Computed values

FeCoPI in Pmm2
functional: DFT (r2SCAN)
calculated band gap: 0.00 eV

orthorhombic Ag4 Sr1 in Fmmm, no. 69
functional: GAM
calculated band gap: 0.00 eV

monoclinic Cd4 Mg1 S3 Te2 in Cm, no. 8
functional: revM06
calculated band gap: 2.24 eV

monoclinic Hg1 Se6 Sn5 in C2/m, no. 12, (010) surface plane, 6.3 Å film
functional: HSEsol
calculated band gap: 0.00 eV

trigonal Cd2 S2 Te1 Zn1 in P3m1, no. 156, (112̄0) surface plane, 4.1 Å film
functional: DFT (r2SCAN)
calculated band gap: 2.64 eV

tetragonal As2 K1 Rh2 in I4/mmm, no. 139
functional: hybrid DFT (HSE06)
calculated band gap: 0.00 eV

orthorhombic Ag1 Nb1 Se3 in Cmcm, no. 63, (100) surface plane, 3.5 Å film
functional: r2SCAN+SOC
calculated band gap: 0.97 eV

monoclinic O4 Ta1 V1 in P2₁/c, no. 14
functional: GAM
calculated band gap: 0.00 eV

triclinic B3 C1 Co2 La2 in P1, no. 1
functional: hybrid DFT (HSE06)
calculated band gap: 0.00 eV

hexagonal N3 Ti1 Zr2 in P6̄2c, no. 190
functional: hybrid DFT (HSE06)
calculated band gap: 0.00 eV

hexagonal Ge1 Pd1 Ti1 in P6₃mc, no. 186, (112̄0) surface plane, 6.3 Å film
functional: TM
calculated band gap: 0.00 eV

Au3AgZn4 in R-3m, (11-20) surface, 6.6 Å film
functional: DFT (r2SCAN)
calculated band gap: 0.00 eV